Simulation summary

Q: What does r²SCAN molecular dynamics give for one impact of a neutral 25 eV Ne atom on Br-terminated Si(100)-(2×1) (one Br per dimer atom) (normal incidence, b(Br) = 0.93 Å and b(Si) = 0.70 Å, with Br 2.1 Å above the top and Si at it, T$_{s}$ = 0 K) (remark: not checked against measurements; one trajectory, not a mean)?
A: The final kinetic energy of the scattered Ne atom is 5.89 eV, the E$_{f}$/E$_{i}$ of the scattered Ne is 23.5 %, the exit angle of the scattered Ne from the surface normal is 49 degrees, the scattering angle θ of reflected neon (from the direction of incidence) is 131 degrees, the kinetic energy of the Br ejected from the front is 0.38 eV and the exit angle of the Br ejected from the front (from the normal) is 26 degrees.